Calculated properties

Crystal, System, Functional, Remark, Shortest As-Si distance from the solute [Å], Shortest As-Ti distance from the solute [Å], Shortest As-N distance from the solute [Å], Bader charge of the As solute [e], Voronoi volume of the As solute [Å³]
Si→As substitution at the coincident-site-lattice interface of C54 TiSi2(001) and TiN(111) with N termination, "energetically preferred site, 1.38 nm² of interface per solute atom, supercell of 7:19 surface unit cells, rotated 4.2°, strain on TiN -3.1% and -3.6%, cell setting with a shortest and c longest", r2SCAN, "an idealized interface, with no sites tried inside the TiN", 2.46, 2.60, 3.24, -1.12, 16.3